Simulation summary

At the r2SCAN+rVV10 level, the reaction F* + H* → HF(g) (recombinative desorption) at facing atoms of two dimer rows (Si-F and Ge-H) on (2×1)-reconstructed Si(001) slab with the remaining surface sites capped by H atoms (2.36 nm² supercell) shows a TS bond length of the new F-H bond of 1.07 Å, a TS bond length of the scissile Ge-H bond of 2.17 Å and a TS bond length of the scissile Si-F bond of 2.08 Å.